Na2In2GeSe6 (space group Cc, No. 9), on the r2SCAN+rVV10 structure by B3LYP -> theoretical direct band gap 2.71 eV [experiment: band gap = 2.47 eV (monoclinic)]